DFT results

Crystal	Space group	Case	Method	Remark	Result
δ-Pd2Al3	P-3m1	-	rev-vdW-DF2	not checked against measurements; counts from a falsely ferromagnetic state of an element	Gibbs free energy of formation at 200 °C (harmonic approximation) -0.760 eV atom⁻¹; Gibbs free energy of formation at 300 °C (harmonic approximation) -0.758 eV atom⁻¹; Gibbs free energy of formation at 400 °C (harmonic approximation) -0.755 eV atom⁻¹
non-crystalline In–Ga–Zn oxide with [In]:[Ga]:[Zn] = 1:3:2	-	O atom (bonded to 1 In, 1 Ga and 2 Zn at 1.93 to 2.26 Å), quenched, defect-free, sample ID 2	r²SCAN	such values missed their lab check; a learned potential made the glass	¹⁷O C_Q -3.36 MHz; EFG asymmetry parameter η 0.74
5-atom Au cluster on the Ag(111) surface	-	lowest-energy structure found, unreacted with the surface	r2SCAN+rVV10	this method missed its lab check; a larger cell may hold a lower, longer shape	binding energy per atom relative to isolated adatoms (positive = bound) 0.27 eV; detachment energy of one atom to an isolated adatom 0.48 eV; energy per atom relative to the bulk metal 0.45 eV; binding energy per atom relative to free atoms (positive = bound) 3.37 eV; energy required to break up into separate 3- and 2-atom clusters on the surface 0.67 eV
hcp Ru	-	Nb on a lattice site	r²SCAN	the same calculation in PBEsol missed its lab check	defect relaxation volume 4.0 Å3; slope of the defect formation energy versus biaxial strain in the (001) plane (tensile positive) -104 meV/%; dE_f/dε (uniaxial stress ∥ [100], tensile ε > 0) -38 meV/%